{"compound": "amorphous InGaZnO4", "system": "Zn atom (neighbours O at 1.97, 2.01, 2.16 and 2.18 Å; nearest metal Ga at 2.68 Å; 1.9 Å from the defect) at an O vacancy holding one H (charge 0; as H on metal; the missing O was bonded to 1 In, 1 Ga and 1 Zn; nearest metals Ga at 1.9 Å, Zn at 1.9 Å, In at 2.5 Å, Ga at 2.6 Å and In at 2.9 Å)", "method": "HSE06 on r²SCAN geometries", "remark": "a learned potential made the glass; it may ionize in a larger cell; this form is never the stable one in HSE06", "local s spin magnetization inside the PAW sphere [electrons]": 0.031, "n_p↑ − n_p↓ within the atomic PAW sphere [electrons]": 0.035, "on-site d spin population (PAW sphere) [electrons]": 0.015}